According to binary-encounter-Bethe (BEB) theory on Hartree-Fock orbitals with an ωB97M-V threshold, gaseous Si2Cl6 (name: hexachlorodisilane (HCDS)) (remark: not checked against measurements) has a k_iz (Maxwellian, T_e = 2 eV) of 2.6e-16 m³/s, a k_iz (Maxwellian, T_e = 3 eV) of 2.9e-15 m³/s, a k_iz (Maxwellian, T_e = 5 eV) of 2.4e-14 m³/s and a k_iz (Maxwellian, T_e = 10 eV) of 1.4e-13 m³/s.
According to binary-encounter-Bethe (BEB) theory on Hartree-Fock orbitals with an ωB97M-V threshold, gaseous TiCl4(CO) (name: carbonyltetrachlorotitanium) (remark: not checked against measurements; Hartree-Fock's electronic state may differ from DFT's) has a k_iz (Maxwellian, T_e = 2 eV) of 2e-16 m³/s, a k_iz (Maxwellian, T_e = 3 eV) of 2.2e-15 m³/s, a k_iz (Maxwellian, T_e = 5 eV) of 1.8e-14 m³/s and a k_iz (Maxwellian, T_e = 10 eV) of 1.1e-13 m³/s.
According to binary-encounter-Bethe (BEB) theory on Hartree-Fock orbitals with an ωB97M-V threshold, gaseous Si(vinyl)F2 (name: difluoro(vinyl)silicon) (remark: not checked against measurements) has a k_iz (Maxwellian, T_e = 2 eV) of 2.3e-16 m³/s, a k_iz (Maxwellian, T_e = 3 eV) of 1.6e-15 m³/s, a k_iz (Maxwellian, T_e = 5 eV) of 9.9e-15 m³/s and a k_iz (Maxwellian, T_e = 10 eV) of 5.3e-14 m³/s.
At the binary-encounter-Bethe (BEB) theory on Hartree-Fock orbitals with an ωB97M-V threshold level, gaseous dioxane (name: 1,4-dioxane) (remark: not checked against measurements) shows a k_iz (Maxwellian, T_e = 2 eV) of 1.9e-16 m³/s, a k_iz (Maxwellian, T_e = 3 eV) of 1.6e-15 m³/s, a k_iz (Maxwellian, T_e = 5 eV) of 1.2e-14 m³/s and a k_iz (Maxwellian, T_e = 10 eV) of 7.1e-14 m³/s.
According to binary-encounter-Bethe (BEB) theory on Hartree-Fock orbitals with an ωB97M-V threshold, gaseous NClBr (name: bromochloronitrogen) (remark: not checked against measurements) has a k_iz (Maxwellian, T_e = 2 eV) of 2.1e-16 m³/s, a k_iz (Maxwellian, T_e = 3 eV) of 1.8e-15 m³/s, a k_iz (Maxwellian, T_e = 5 eV) of 1.2e-14 m³/s and a k_iz (Maxwellian, T_e = 10 eV) of 6e-14 m³/s.
At the binary-encounter-Bethe (BEB) theory on Hartree-Fock orbitals with an ωB97M-V threshold level, gaseous Ru(iPrCp) (name: (isopropylcyclopentadienyl)ruthenium) (remark: not checked against measurements; Hartree-Fock's electronic state may differ from DFT's) shows a k_iz (Maxwellian, T_e = 2 eV) of 2e-15 m³/s, a k_iz (Maxwellian, T_e = 3 eV) of 9.8e-15 m³/s, a k_iz (Maxwellian, T_e = 5 eV) of 4.6e-14 m³/s and a k_iz (Maxwellian, T_e = 10 eV) of 2e-13 m³/s.
According to binary-encounter-Bethe (BEB) theory on Hartree-Fock orbitals with an ωB97M-V threshold, gaseous Si(vinyl)Cl (name: chloro(vinyl)silicon) (remark: not checked against measurements) has a k_iz (Maxwellian, T_e = 2 eV) of 4.5e-16 m³/s, a k_iz (Maxwellian, T_e = 3 eV) of 3.2e-15 m³/s, a k_iz (Maxwellian, T_e = 5 eV) of 1.8e-14 m³/s and a k_iz (Maxwellian, T_e = 10 eV) of 8.8e-14 m³/s.
According to binary-encounter-Bethe (BEB) theory on Hartree-Fock orbitals with an ωB97M-V threshold, gaseous AlCl(OiPr) (name: chloro(isopropoxo)aluminium) (remark: not checked against measurements) has a k_iz (Maxwellian, T_e = 2 eV) of 4.2e-16 m³/s, a k_iz (Maxwellian, T_e = 3 eV) of 3e-15 m³/s, a k_iz (Maxwellian, T_e = 5 eV) of 1.9e-14 m³/s and a k_iz (Maxwellian, T_e = 10 eV) of 1e-13 m³/s.